At the r2SCAN+rVV10 level, VRhS4 (space group Ima2, orthorhombic) shows a magnetization M of 0.00 μ_B/atom.
At the r2SCANh level, RuVBaH6 (space group Cc, monoclinic) shows a calculated energy band gap of 1.87 eV.
At the r²SCAN level, a TiCu2Cs2Te4(110) slab (space group C222, orthorhombic) shows a surface energy σ of 0.34 J m⁻².
According to r²SCAN, MgIn2SiN4 (space group Pc) has a V/N of 12.9 Å3/atom.
According to r2SCAN+rVV10, Ni3ZnS4 (space group Cmc21, orthorhombic) has a magnetization M of 0.00 μ_B/atom.
At the r²SCAN level, KCN (space group C2/m) shows a V/N of 18.2 Å3/atom.
According to r²SCAN, a PtIrMn2(101) slab (space group P4/mmm, tetragonal) has an electron work function of 4.41 eV.
At the r2SCAN+rVV10 level, a NO2(211) slab (space group Pnma, orthorhombic) shows a surface energy σ of 0.17 J m⁻².